Q: What does HSE06 ΔSCF on r²SCAN+rVV10 geometries give for a surface Ga atom (bonded to 4 O, and to O of the adsorbate; 2.2 Å below the adsorbate-free surface's top heavy atom) beside intact adsorbed RuO4 on bare, unpassivated amorphous InGaZnO4 (coverage = 0.86/nm2) (remark: its lab check passed, but had no case like this; one small patch, and a learned potential made the glass; its calibration, in a metal, may not carry over)?
A: The core-level Ga 2p3/2 binding energy (from the vacuum level of the adsorbate-free surface, calibrated to one measured line) is 1123.80 eV.